Computed values

ZrPdSi in P63mc / GGA-PBEsol / near-Fermi-level density of states (DOS, window half-width ≈ 0.2 eV) 0.280 states/eV per atom
SrPdBi2O6 in R3 / vdW-DF2 (remark: doubtful: the cell is unstable against strain in DFT) / bulk modulus 90 GPa
HfSiO4 in F-43m, +2.4% uniaxial strain along [110], other dimensions held / r²SCAN / mean nearest-neighbour distance 1.683 Å / shortest Hf–neighbor distance in the first coordination shell 1.940 Å / maximum first-shell bond length around hafnium 1.954 Å
Zr2Zn3Al3 in Pmmm, -0.75% biaxial strain in the (100) plane / r²SCAN / maximum first-shell bond length around zinc 2.869 Å / lattice strain perpendicular to the (100) planes 0.438 %
ordered Cd0.2Zn0.8S0.4Se0.6 in R3m, (0001) plane strained biaxially by +1.2% / optPBE-vdW / direction-averaged hole mass mh (harmonic mean) 0.261 m0
CPb3 in Pmmn / r²SCAN / calculated energy gap 0.0 eV
SrHOCl in P63mc, (11-20) biaxial strain, ε∥ = +2.25%, ε⊥ = 0 / MS-PBEl / E_strained − E_unstrained 3.525 meV per atom / average in-plane stress (σxx + σyy)/2 (tensile > 0) 1.436 GPa
Cs2LuInI6 in P4/mmm / MACE-MPA-0 (machine-learned potential) / bulk modulus 10 GPa